## cubic nickel monoaluminide (No. 221), free-standing (110) slab, 1.82 nm thick,, thickness: 9 atomic layers, adsorbate: O (ordered, top side only), coverage: 8.6 atoms/nm²
PBEsol on rescaled r2SCAN geometries results
remark: not checked against measurements
adsorption energy per O atom (against ½ O2, negative if bound, without zero-point energy): -3.51 eV